DFT results

Compound & Symmetry & Method & Remark & Result \\
\hline
orthorhombic Ru5Ir & Cmmm & PET-OMat-S (machine-learned potential) & - & GH 187.4 GPa; Hill-averaged Young's modulus 466.0 GPa; Poisson's ratio νH in the Hill approximation 0.243; longitudinal sound speed in the polycrystalline material 6.311 km/s; polycrystalline shear wave velocity 3.675 km/s; θD from elastic constants 504.6 K \\
hexagonal RbIn2TlSe4 & P-6m2 & HSE12s & doubtful & electron band mass 0.30 mₑ \\